DFT results

rev-vdW-DF2 gives the band of the symmetric Co-O stretch of O bonded to three Co and Mo (mixed with the Mo-O stretch of O bonded to three Co and Mo; one mode per cell) at the reacting site after the step MoOCl4 → MoOCl3* + Cl* on bare Co(0001) surface (0.8 nm² surface cell) (remark: the product may have lower forms) a bond length averaged over the stretching bonds of 2.158 Å. HSE06-D3//r2SCAN+rVV10 gives HfCp(NMe2)3 adsorbed on Ge(100)-(2×1), with one OH and one H on each dimer, and every OH on the same side of the row (molecularly adsorbed at 0.78 per nm²) (remark: not checked against measurements; partly dissociated, with a bond stretched by over 18%; at best metastable, as a reacted form is lower in r2SCAN+rVV10) a ΔE<sub>ads</sub> (negative means binding) of -1.08 eV. r2SCAN meta-GGA predicts that an added Al atom in dinickel silicide (Ni<sub>2</sub>Si) [Pnma] (in a Si site, the original Si pushed off it) has a Bader charge on Al of 2.10 e, an atomic magnetic moment of aluminum of 0 μB, a defect relaxation volume of 19.9 Å³, a minimum Al-Ni distance of 2.34 Å and a minimum Al-Si distance of 2.61 Å. r2SCAN on r2SCAN+rVV10 geometries gives a surface Ru atom (bonded to H and 9 Ru, and to Si of the adsorbate; 1.1 Å below the adsorbate-free surface's top heavy atom) beside reacted SiH2(NHtBu)2 (split into C8H20N2Si (on O and Ru) and 2 × H (on Ru)) on Ru(0001), with a quarter layer of O in hcp hollows (2×2) (coverage 0.57 per nm²) (remark: other products may be lower) an atoms-in-molecules (AIM) charge on Ru in the ground state of -0.18 e and a Bader atomic charge q(Ru) in the core-hole final state, hole charge counted of -0.46 e. r2SCAN molecular dynamics predicts that one impact of a neutral 15 eV Ar atom on clean Si<sub>0.5</sub>Ge<sub>0.5</sub>(100)-p(2×2) surface with buckled dimers (incident along the surface normal, impact point 0.1 Å from the centre of the widest gap among the topmost atoms, path 0.51 Å from Ge at 2.9 Å below the top and 1.52 Å from Ge at 4.3 Å below the top, substrate at 0 K, depths relative to the highest host atom, positive downward) (remark: one trajectory, not a mean) has a nearest-neighbor distance of the projectile at t = 48.7 fs of 1.90 Å, a nearest-neighbor distance of the projectile at t = 63.6 fs of 2.37 Å, a nearest-neighbor distance of the projectile at t = 91.8 fs of 2.51 Å, a nearest-neighbor distance of the projectile at t = 121.5 fs of 2.87 Å, a nearest-neighbor distance of the projectile at t = 161 fs of 3.38 Å and a nearest-neighbor distance of the projectile at t = 186.6 fs of 4.01 Å. ωB97M-V//r2SCAN+rVV10 predicts that ZrCl<sub>4</sub> adsorbed on GaAs(110) with one OH on each top Ga and one H on each top As (coverage 0.74 per nm², reacted: split into ZrCl3 (on O) and Cl (on Ga), 1 Zr-Cl bond opened) (remark: not checked against measurements; the surface is metastable, as it has a lower form; other products may be lower) has an energy change on reactive adsorption of the gas-phase molecule (negative if exothermic) of -2.21 eV. HISS gives a V_N–F complex near the Si<sub>3</sub>N<sub>4</sub>/polar GaN interface (6.0 Å deep in GaN, interface 2, N-face (000-1) GaN/Si<sub>3</sub>N<sub>4</sub>) (remark: one site in one model; not checked against measurements) a detachment energy of fluorine as a free atom, with the charge state staying at +2 of 6.49 eV, a detachment energy of fluorine as a free atom, with the charge state staying at +1 of 3.84 eV, a detachment energy of fluorine as a free atom, with the charge state staying at 0 of 4.66 eV, a fluorine binding energy referenced to the free atom (Fermi energy at the GaN valence-band maximum, positive if favourable) of 5.75 eV, a binding energy relative to an isolated F atom with the Fermi level at midgap of GaN (positive = bound) of 5.16 eV and a BE w.r.t. free F atom (positive = bound, E<sub>F</sub> at GaN CB edge) of 4.29 eV. HISS + one-dimensional multiphonon theory with HSE06 coupling gives B on Ga's site next to Ca on Ga's site in wurtzite GaN [P63mc] (net spin 2 μB at charge +1 and 1 μB at charge 0) (remark: the same atoms are lower as another defect; such values missed their lab check badly, and real capture can be far faster) a σ<sub>p</sub> (direct multiphonon, 300 K, q = 0) of 1.2e-14 cm². r2SCAN+rVV10 predicts that polar orthorhombic (Pca21) Hf0.5Zr0.5O2 with Y on 3.12% of the cation sites and P on 3.12% of the cation sites (stress-free, one quasi-random Hf15Zr15YPO64 cell, single domain, axis 1 the long one and 3 along the polarization as counted from fluorite) (remark: not checked against measurements) has an elastic constant C<sub>44</sub> of 86 GPa, an elastic constant C<sub>55</sub> of 81 GPa and an elastic constant C<sub>66</sub> of 118 GPa. PBEsol on HSE06 geometries predicts that Al replacing Si next to B replacing C in 4H-carborundum (4H polytype, charge +1, spin 1/2, on the hexagonal site of Si and the quasi-cubic site of C, about Cs symmetry, nucleus: Si with 3 C at 1.86 to 1.90 Å and 1 B at 1.96 Å, 1.96 Å from the atom with the most spin, mean of 2 alike) (remark: this charge is never the stable one; probably depends on the cell's size) has a Voronoi atomic spin population ρ of 0.025 electrons. transition-state theory with Eckart tunneling on ωB97M-V//ωB97X-D3(BJ) predicts that the gas-phase reaction HfCpCl3 + Si(NH2)(OSiH3)3 → Hf(NHSi(OSiH3)3)CpCl2 + HCl (second reactant: a molecular model of an amino group on oxide; surface modeled: silicon oxynitride) (remark: not checked against measurements; another of the model's groups binds in the highest saddle, which may lie too low) has a log₁₀ reaction probability per collision (100 °C, high-pressure limit) of -13.9, a log₁₀ reaction probability per collision (200 °C, high-pressure limit) of -13.0, a log₁₀ reaction probability per collision (300 °C, high-pressure limit) of -12.3 and a log₁₀ reaction probability per collision (400 °C, high-pressure limit) of -11.9. HSE06+rVV10 on r2SCAN+rVV10 geometries gives Cd single atom + V_Se(top) + V_Se(bottom), same column, in free-standing 1H-MoSe<sub>2</sub> monolayer (remark: the same calculation in r2SCAN+rVV10 missed its lab check) a binding strength at the deepest site, measured from the isolated atom (positive if bound) of 0.67 eV, a transition-state energy for penetration relative to the free atom of 0.68 eV, an energy of the lowest-energy site referenced to the adatom on the pristine sheet of -0.41 eV and a transition-state energy for passing through the sheet, relative to an adatom on the pristine sheet of 0.94 eV. DFT (PBEsol) gives a single S adatom on the Cu(110) surface (remark: the same calculation in r2SCAN+rVV10 missed its lab check on barriers) a surface migration energy by the hopping mechanism, easiest direction of 0.385 eV and a hopping diffusion barrier along the second easiest direction of 1.063 eV. ωB97M-V//r2SCAN+rVV10 predicts that MeOH adsorbed on fluorinated bixbyite In2O3(111), with 10.1 F per nm² (molecularly adsorbed at 0.56 per nm²) (remark: not checked against measurements; one of several forms of this termination) has a ΔE<sub>ads</sub> (negative means binding) of -1.38 eV. r2SCAN+rVV10 predicts that Co6 cluster adsorbed on clean IrO<sub>2</sub>(110) (lowest-energy structure lying parallel to the surface) (remark: may include a change of the surface itself; the thin slab distorts) has a min. d(Co–Co), intracluster of 2.43 Å, a d<sub>min</sub> to surface O of 1.92 Å, a total Bader charge of the cluster of 3.41 e, a Hirshfeld-partitioned net spin moment on the supported cluster of 13.6 μB and an adhesion energy relative to the free cluster frozen in its supported geometry (positive = bound) of 15.98 eV. ωB97M-V//ωB97X-D3(BJ) gives the reactant complex of the gas-phase oxidative addition Rh(C2H4)(acac) + HF → RhH(C2H4)(acac)F (singlet; acac: acetylacetonate) (remark: not checked against measurements) a H(298 K) − ΣH(free reactants, 298 K) of -57.6 kJ mol⁻¹. PW6B95-D3(BJ)//ωB97X-D3(BJ) gives gaseous Cu(CH3N(CH3)CH2CH(CH2)O)(dmap) (dmap: 1-dimethylamino-2-propoxide) (remark: a species has a lower, rearranged form) an E<sub>T</sub> − E<sub>S</sub> of 24.0 kJ mol⁻¹. r2SCAN on r2SCAN+rVV10 geometries predicts that a surface O atom (bonded to H and 2 Hf; 0.1 Å above the adsorbate-free surface's top heavy atom) beside reacted tBuOH (split into C4H9O (on Hf) and H (on O)) on bare monoclinic HfO2(-111) (coverage 0.76 per nm²) (remark: other products may be lower) has an atoms-in-molecules (AIM) charge on O in the ground state of -1.31 e and a Bader atomic charge q(O) in the core-hole final state, hole charge counted of -0.81 e. LAK on r2SCAN geometries predicts that cubic SrTiO<sub>3</sub> (Pm-3m) containing 1.0×10²¹ cm⁻³ substitutional Zr on Ti sites (6.25% site fraction) (regularly spaced neutral dopants, constrained to the pristine r2SCAN cell, no SO coupling) (remark: not checked against measurements) has a computed intrinsic band gap of the host material of 2.494 eV. DD-PBE0 on HSE06 geometries gives Al replacing Si next to a missing O atom in zircon-type ZrSiO<sub>4</sub> (charge 0, spin 1/2, about Cs symmetry, nucleus: Si with 4 O at 1.63 to 1.65 Å, 5.51 Å from the atom with the most spin) a Voronoi atomic spin population ρ of 0.004 electrons. HISS predicts that interstitial H near the interface of amorphous Al2O3 on ZnO(11-20) (depth of 4.2 Å in amorphous Al<sub>2</sub>O<sub>3</sub> from interface 2, 1 O neighbor(s) in charge state +1, 1 Al neighbor(s) in charge state -1) (remark: one site in one model; one charge is only metastable; includes a wider rearrangement of the stack; not converged with the cell's size; the same calculation in HSE06 missed its lab check) has a Fermi level position above the ZnO VBM where the stable charge state changes between +1 and -1 of 4.30 eV. r2SCAN ΔSCF on r2SCAN+rVV10 geometries predicts that a C atom (in a molecule with no bond to the surface; bonded to O and 2 C; one of 2 alike) of intact adsorbed 2,2,6,6-tetramethyl-3,5-heptanedione (enol) on α-Al<sub>2</sub>O<sub>3</sub> (0001) (hydroxylated, bridging OH: 15.3 nm⁻²) (adsorbate coverage of 0.73 per nm²) (remark: not checked against measurements; less sure, as electrons probably drifted into a level that the hole pulls down) has a core-level C 1s binding-energy shift (relative to C bonded to O and 2 C in gaseous Hthd, a mean over 2 such atoms) of -0.35 eV and a final-state (screening) part of the C 1s shift (relative to C bonded to O and 2 C in gaseous Hthd, a mean over 2 such atoms) of -0.69 eV. r2SCAN on HSE06 geometries predicts that P replacing Si next to S replacing O in quartz (silicon dioxide) [P3<sub>2</sub>21] (charge 0, spin 1/2, about C1 symmetry, nucleus: Si with 3 O at 1.61 to 1.62 Å and 1 S at 2.06 Å, 3.32 Å from the atom with the most spin) (remark: this charge is never the stable one; the isotropic part lacks core polarization) has an isotropic hyperfine interaction with the ²⁹Si nucleus of -9.93 MHz and a silicon-29 dipolar hyperfine coupling constant (A∥ − A<sub>iso</sub>)/2 of -1.83 MHz. HISS gives V_O near the a-HfO<sub>2</sub>/1L-MoS<sub>2</sub> interface (6.1 Å deep in the a-HfO<sub>2</sub> layer measured from interface 2, bonded to 3 Hf) (remark: one site in one model; shallow levels aren't counted; a lower structure may be missing) a stable charge state across the band gap of monolayer MoS<sub>2</sub> of 2 e.